* rutile SnO2 in P42/mnm, vacancy of Sn, charge -1, spin 1/2, about C1 symmetry, nucleus: Sn with 6 O at 2.01 to 2.39 Å, 2.39 Å from the atom with the most spin: PBEsol on HSE06 geometries (remark: the state is in doubt) net spin on the atom (in its Voronoi cell) -0.001 electrons
* amorphous Ga2O3, Ga atom (with a share of the trapped electrons; neighbours O at 1.87, 1.90 and 1.93 Å; nearest metal Ga at 2.46 Å; 1.66 Å from the defect) at an O vacancy (charge 0; the missing O was bonded to 3 Ga; nearest metals Ga at 1.7 Å, Ga at 1.9 Å, Ga at 3.1 Å, Ga at 3.2 Å and Ga at 3.7 Å): r²SCAN (remark: such values missed their lab check; a learned potential made the glass; includes a lasting rearrangement of the glass; the sign means little, as η is near 1) quadrupole coupling C_Q of ⁷¹Ga 14.2 MHz, field-gradient asymmetry η 0.85